DFT results

Q: What does PBEsol give for neutral Pd_Cd in CdPd₅P (#123) (vs. pure elements, 28 atoms/cell)?
A: The formation energy is 1.26 eV.

Q: What does PET-OMat-S (machine-learned potential) give for neutral Bᵢ in ZnPd₆Mo (#123) (vs. pure elements, 32 atoms/cell)?
A: The formation energy is 0.43 eV.